First-principles data

We ran PBEsol on Hf5Co4Ni (space group P4/mmm, #123) (+2% isotropic strain within the (001) plane) and found that its volume is 15 Å³ per atom.
We ran PBEsol on ordered Hf0.5Zr0.5N (space group P-6m2, #187) (-3% [0001] uniaxial strain) and found that its volume is 11 Å³ per atom.
When In4Al3P3As4 (space group R3m, #160) (-0.5% isotropic strain within the (0001) plane) is calculated with PET-OMat-S (machine-learned potential), the energy relative to the unstrained cell is 0.524 meV/atom and the mean in-plane stress, positive in tension is -0.662 GPa.
When Nb8Al2C3N3 (space group P-3m1, #164) is calculated with SCAN, the density of states within about 0.4 eV of the Fermi level is 0.392 states/eV per atom.
We ran PBEsol on Li2TiGeO5 (space group P4/nmm, #129) (15 GPa) (remark: doubtful) and found that its electron effective mass is 2.32 electron masses.
We ran PET-OMat-S (machine-learned potential) on Zn4SSe2Te (space group P3m1, #156) and found that its lowest optical phonon at the zone centre (negative if imaginary) is 34.67 cm⁻¹.
When gamma-indium monoselenide (space group R3m, #160) (-2% [0001] uniaxial strain) is calculated with PBE+D3(BJ), the mean transverse strain is 0.364 %.
We ran rev-vdW-DF2 on Ge4STe3 (space group Pm) (+2.25% biaxial strain in the (001) plane) and found that its longest distance from Ge to its first shell of neighbours is 3.318 Å and its strain normal to the (001) plane is -0.143 %.
We ran HSE06@PBE on a 2D form of In2Sb2STe5 (remark: doubtful) and found that its ionization energy is 5.7 eV.
We ran PBE on PbZnSeTe (space group R3m, #160) (remark: doubtful) and found that its lattice constant c is 22.31 Å.
We ran PET-OMat-S (machine-learned potential) on ordered Ga0.5Al0.5As (space group Pmc2_1, #26) and found that its shear modulus (Hill average) is 39.35 GPa and its Young's modulus (Hill average) is 97.79 GPa.
When Ga2PSb (space group R3m) (on the lattice of In2PSb) is calculated with PBEsol, the density of states within about 0.2 eV of the Fermi level is 0.097 states/eV per atom.
When Zn2Ge (space group Fm-3m, #225) is calculated with PET-OMat-S (machine-learned potential) (remark: without LO-TO splitting), the highest zone-center phonon is 134 cm⁻¹.
When Sn2GeSi3N8 (space group Pm, #6) (-2% isotropic strain within the (001) plane) is calculated with SevenNet-l3i5 (machine-learned potential), the energy relative to the unstrained cell is 9.114 meV/atom and the mean in-plane stress, positive in tension is -5.702 GPa.
We ran PBE on TaMo (space group Cmmm) and found that its density is 13.61 g/cm³, its mean distance to the nearest neighbour is 2.764 Å, its lattice constant a is 3.238 Å, its lattice constant b is 4.659 Å, its lattice constant c is 4.481 Å and its mean distance from the Ta site to its 14 nearest neighbours is 2.986 Å.
When Ba2ZrSnO6 (space group P4/mmm, #123) (+3% [001] uniaxial strain) is calculated with PBEsol, the electron effective mass is 0.30 electron masses.
When GeSi2O6 (space group C2, #5) (+1% [001] uniaxial strain) is calculated with PBE, the lowest optical phonon at the zone centre (negative if imaginary) is 113.9 cm⁻¹.
We ran PBEsol on InGaAl2Sb4 (space group R3m) and found that its lattice constant a is 4.409 Å, its lattice constant c is 43.22 Å, its density is 4.968 g/cm³ and its mean distance to the nearest neighbour is 2.675 Å.
We ran HSE06 on Pb2ZrTiO6 (PZT 50/50) (space group P4mm, #99) (+2.4% isotropic strain within the (001) plane) and found that its theoretical band gap is 3.0 eV.
We ran HSE06@PBE on 2H-aluminum phosphide (1 GPa) and found that its theoretical smallest direct gap is 3.267 eV. Measurements on AlP (F-43m) at ambient pressure find a smallest direct gap of 3.6 eV (298 K, at zone centre).
We ran r2SCAN on Sn2GeSiO8 (space group Imm2, #44) and found that its electron effective mass is 0.27 electron masses.
We ran LDA on ordered Sn0.5Ge0.5Pb3 (space group P-42m, #111) and found that its density of states within about 0.2 eV of the Fermi level is 0.227 states/eV per atom.
When a 2D form of Cr2F3Cl3 is calculated with PBEsol, the magnetic moment is 0.8 μB per atom.
We ran PBE on CoCuAl3 (space group P3m1, #156) and found that its resistivity times mean free path, ρλ (along c) is 24.47 10⁻¹⁶ Ω m².